Computed values

According to r²SCAN, the bcc Mo Σ11 (332)[1-10] symmetric tilt grain boundary containing V (Mo substitutional site, 1.9 Å off the boundary plane, 1 solute/0.93 nm²) (remark: this method missed its lab check) has an E_seg vs. substitutional solute in bulk Mo (E_seg < 0: segregation favored) of 0.09 eV.